BaBi2S4 (barium bismuth sulfide) [Pnma]
functional: DFT-HSE06
calculated least direct gap: 2.26 eV
density: 5.94 g/cm³
energy above competing phases: -45 meV/atom

Li3ScCl6 (lithium scandium chloride) [P6_3/mcm]
functional: DFT-HSE06
calculated least direct gap: 4.77 eV

K2PtO2 [I4/mmm]
functional: DFT-HSE06
calculated least direct gap: 2.41 eV

Bi2 Ca7 O6 Si1 [Ccce]
functional: DFT-HSE06
calculated least direct gap: 1.85 eV